Simulation summary

Compound & Symmetry & System & Theory & Remark & Result \\
\hline
hydroxylated (101) face of α-cristobalite SiO2 with 4.9 OH nm⁻² present as single silanols & - & band of the bend of OH bonded to Hf and Si (mixed with the bend of OH bonded to Si; motion of the slab's own bonds; the higher in wavenumber of 2 such; 2 modes per cell) at the reacting site before the step Hf-O-H* + HfCl4 → Hf-O-HfCl3* + HCl (earlier: HfCl4 binds at O-H and loses Cl as HCl, then H2O replaces the grafted group's Cl with OH, releasing HCl (three times)), computational cell 1.6 nm² in area & r2SCAN+rVV10 & not checked against measurements & infrared intensity I⊥ (per cell, field perpendicular to the surface plane) 16 km/mol \\
free-standing wurtzite (P6_3mc) ZnO(0001) slab with 4 cation layers & - & 2×2 cell, with 1 × (O²⁻ added on the positive face and O²⁻ taken off on the negative face) per 36 Å² cell & r2SCAN+rVV10 & not checked against measurements & mean bond length in cation plane 1 from the P+ surface 1.988 Å; mean bond length in cation plane 2 from the P+ surface 1.978 Å; mean bond length in cation plane 3 from the P+ surface 1.971 Å; mean bond length in cation plane 4 from the P+ surface 1.899 Å \\
silicon (Si) & Fd-3m & periodically ordered alloy containing 1 As_Si per 16 Si lattice sites, charge-neutral Si15As cell with F-43m symmetry, under [111] uniaxial tensile stress, remaining stresses zero & DFT (r2SCAN) & - & ε_trans (⊥ load, ⊥ [1-10]) at ε_axial = +15% -1.9 %; ε_trans (⊥ load, ⊥ [1-10]) at ε_axial = +17.5% -2.0 %; ε_trans (⊥ load, ⊥ [1-10]) at ε_axial = +20% -2.0 %; ε_trans (⊥ load, ⊥ [1-10]) at ε_axial = +22.5% -1.9 % \\
pristine (001) facet of C54-type TiSi2 & - & F atom (bonded to Ti of the surface; one of 2 alike) of reacted MoF6 (split into F4Mo (on Si and Ti) and 2 × F (on Ti)), areal coverage of 0.64 per square nanometer & RPBE ΔSCF on r2SCAN+rVV10 geometries & its lab check passed, but had no case like this; the thin slab distorts; the surface is metastable, as it has a lower form; other products may be lower & fluorine 1s electron binding energy below the Fermi level after calibration against a single experimental peak 683.57 eV \\